Calculated properties

Within PBEsol ΔSCF on r²SCAN+rVV10 geometries, an O atom (in C9H17N2O3Zr; bonded to C and O; accepting an H bond from O) of the adsorbed product of the step O-Zr(C5H5)(NMe2)2* + O3 → O-Zr(C5H5)(NMe2)(NMeCH2-OOOH)* (earlier: ZrCp(NMe2)3 binds at O-H and loses NMe2 as HNMe2) on low-cristobalite SiO<sub>2</sub> (101) facet terminated by single silanols at 4.9/nm² (surface coverage 0.61 nm⁻²) (remark: its lab check passed, but had no case like this; the product may have lower forms; less sure, as electrons probably drifted into a level that the hole pulls down) is found to have a core-level O 1s binding energy (from the vacuum level of the adsorbate-free surface, calibrated to one measured line) of 538.96 eV and a core-level O 1s binding-energy shift (relative to the substrate's own line) of 1.02 eV.
Within HSE06 ΔSCF on r²SCAN+rVV10 geometries, a surface O atom (bonded to 3 Hf, and to Si of the adsorbate; 1.2 Å below the adsorbate-free surface's top heavy atom) beside reacted SiH3Cl (split into SiH3 (on Hf and O) and Cl (on Hf)) on hydroxylated (-111) surface of monoclinic HfO<sub>2</sub> with 2.3 terminal and 2.3 bridging OH groups per nm² (surface coverage 0.76 nm⁻²) (remark: its lab check passed, but had no case like this; other products may be lower) is found to have a core-level O 1s binding energy (from the vacuum level of the adsorbate-free surface, calibrated to one measured line) of 535.75 eV and a core-level O 1s binding-energy shift (relative to the substrate's own line) of 0.56 eV.
A surface O atom (bonded to H and Al, and to C of the adsorbate; 1.4 Å below the adsorbate-free surface's top heavy atom) beside intact adsorbed CH2 on amorphous Al<sub>2</sub>O<sub>3</sub> with 7.2 OH groups/nm² (surface coverage 0.90 nm⁻²) was studied in PBEsol ΔSCF on r²SCAN+rVV10 geometries (remark: one small patch, and a learned potential made the glass; the surface is metastable, as it has a lower form; at best metastable, as a reacted form is lower; a bond of the surface opens), where its core-level O 1s binding energy (from the vacuum level of the adsorbate-free surface, calibrated to one measured line) equals 538.24 eV and its core-level O 1s binding-energy shift (relative to the substrate's own line) equals 2.20 eV.